{"compound": "Al2NP", "space_group": "P3m1", "method": "PET-OMAD-S (machine-learned potential)", "shear modulus (Hill average) [GPa]": 45.10, "Young's modulus (Hill average) [GPa]": 119.2, "elastic constant C11 [GPa]": 166.2, "elastic constant C12 [GPa]": 76.53, "elastic constant C13 [GPa]": 66.85, "elastic constant C33 [GPa]": 264.3}
{"compound": "Ga3P2N", "space_group": "I-4m2", "method": "DFT (PBEsol)", "shear modulus (Hill average) [GPa]": 60.76, "Young's modulus (Hill average) [GPa]": 152.9, "elastic constant C11 [GPa]": 202.3, "elastic constant C12 [GPa]": 42.10, "elastic constant C13 [GPa]": 77.19}
{"compound": "NaCl-type ITl", "method": "PET-OMAD-S (machine-learned potential)", "shear modulus (Hill average) [GPa]": 6.10, "Young's modulus (Hill average) [GPa]": 16.30, "elastic constant C11 [GPa]": 43.93, "elastic constant C12 [GPa]": 2.82, "elastic constant C44 [GPa]": 1.83, "Poisson's ratio (Hill average)": 0.336}
{"compound": "Al6NP5", "space_group": "P31m", "method": "PET-OMAD-S (machine-learned potential)", "shear modulus (Hill average) [GPa]": 42.59, "Young's modulus (Hill average) [GPa]": 111.0, "highest zone-centre vibration of the computed cell [cm⁻¹]": 594.0, "energy of mixing from AlN and AlP in the P63mc structure [meV/atom]": 72.98, "Poisson's ratio (Hill average)": 0.303, "Vickers hardness (empirical estimate) [GPa]": 6.431}
{"compound": "chalcopyrite GaLiTe2", "space_group": "I-42d", "method": "DFT (PBEsol)", "shear modulus (Hill average) [GPa]": 12.40, "Young's modulus (Hill average) [GPa]": 32.63, "elastic constant C11 [GPa]": 40.68, "elastic constant C12 [GPa]": 20.07, "elastic constant C13 [GPa]": 25.89}
{"compound": "Ti3W5", "space_group": "R32", "method": "EAM (force field)", "shear modulus (Hill average) [GPa]": 77.25, "Young's modulus (Hill average) [GPa]": 205.1, "elastic constant C11 [GPa]": 289.1, "elastic constant C12 [GPa]": 130.4, "elastic constant C13 [GPa]": 165.9, "elastic constant C33 [GPa]": 282.6}
{"compound": "chalcopyrite AgGaS2", "space_group": "I-42d", "method": "DFT (PBEsol)", "shear modulus (Hill average) [GPa]": 21.90, "Young's modulus (Hill average) [GPa]": 59.69, "elastic constant C11 [GPa]": 94.11, "elastic constant C12 [GPa]": 65.05, "elastic constant C13 [GPa]": 62.61, "elastic constant C33 [GPa]": 85.49, "expt.": "shear modulus 19 GPa, Young's modulus 52 GPa, C11 87.9 GPa (chalcopyrite, Brillouin scattering), C12 58.4 GPa (chalcopyrite, Brillouin scattering), C13 59.2 GPa (chalcopyrite, Brillouin scattering), C33 75.8 GPa (chalcopyrite, Brillouin scattering)"}
{"compound": "delafossite CuInO2", "space_group": "R-3m", "system": "P = 3 GPa", "method": "DFT (PBEsol)", "shear modulus (Hill average) [GPa]": 35.94, "Young's modulus (Hill average) [GPa]": 99.89, "elastic constant C11 [GPa]": 194.8, "elastic constant C12 [GPa]": 90.44, "elastic constant C13 [GPa]": 124.9}